Calculated properties

Compound; Symmetry; Case; Functional; Theoretical band gap Eg [eV]; experiment
Hf2SrSnO6; P4/mmm; pressurized to 3 GPa; HSE06@PBE; 4.24; -
ZrSnO3; P4mm; -; PBE; 1.39; -
TiSi; Cmmm; [010]–[001] shear strain: +2.25%; PBEsol; 0.00; unstrained TiSi (Pnma): band gap = 0 eV (metallic, no gap)
TiIn2MgO6; P4/mmm; -; PBEsol; 0.00; -